[HSE06] Si, Sb(Si)–Si(i) center, charge 0, spin 1/2, about Cs symmetry, nucleus: Si with 4 Si at 2.33 to 2.40 Å, 3.21 Å from the atom with the most spin, mean of 2 alike: net spin on the atom (in its Voronoi cell) = 0.020 electrons, net s spin on the atom (in its PAW sphere) = 0.003 electrons, net p spin on the atom (in its PAW sphere) = 0.001 electrons, net d spin on the atom (in its PAW sphere) = 0.003 electrons